Task: estimate the DFT-r2SCAN result for a substitutional Hf impurity at the Al site (HfAl) in cubic aluminium antimonide (F-43m, No. 216) (q = +1).
Answer: distance between Hf and its 4 nearest Sb neighbours 2.79 Å and Hf–Sb bond-stretching stiffness for each of the 4 Sb atoms closest to Hf 7.1 eV/Å²